First-principles data

At the RPBE level, F diffusion along the Σ5 (310)[001] symmetric tilt grain boundary in fcc Cu (remark: the same calculation in r2SCAN missed its lab check) shows a F–V pair migration energy along [001] (Cu sites) of 0.57 eV, a F–V pair migration energy along [1-30] (Cu sites) of 0.78 eV, an interstitial F migration energy along [001] of 0.30 eV and an interstitial F migration energy along [1-30] of 0.73 eV.